a-InZnO (In:Zn = 1:1), Zn atom (bonded to 4 O at 1.91 to 2.11 Å), quenched sample no. 1, free of defects by LAK on r2SCAN geometries (remark: such values missed their lab check; a learned potential made the glass) => C_Q(⁶⁷Zn) 30.2 MHz
otherwise clean GaAs(001)-β2(2×4) surface, reaction AsH3(g) + CH3* → AsH2* + CH4(g) (exchange with a surface group; the molecule's H atom bonds to the surface group's C atom, and the rest of the molecule stays on the surface) at a surface Ga atom at the trench's edge, co-adsorbed H on an adjacent As, slab supercell with 2.55 nm² surface area per side by transition-state theory on r2SCAN+rVV10 (remark: not checked against measurements) => log10 of the number of barrier crossings per second per free site from the gas at 1 Torr, 400 °C -3.5, log10 of the number of barrier crossings per second per free site from the gas at 1 Torr, 550 °C -2.4, log10 of the number of barrier crossings per second per free site from the gas at 1 Torr, 700 °C -1.6, log10 of the rate constant in s⁻¹ from the adsorbed state at 400 °C 2.1, log10 of the rate constant in s⁻¹ from the adsorbed state at 550 °C 3.9, log10 of the rate constant in s⁻¹ from the adsorbed state at 700 °C 5.1